Computed values

[rev-vdW-DF2] unmodified nickel (111), ordered monolayer of the thiol C10H5F17S (R-SH → RS* + ½ H2, R = 1H,1H,2H,2H-perfluorodecyl), areal density 3.21 nm⁻², 1-molecule supercell (remark: not checked against measurements; uncertain by about 0.2 μB): change in the ferromagnetic slab's spin magnetic moment on monolayer formation = -0.6 μB per molecule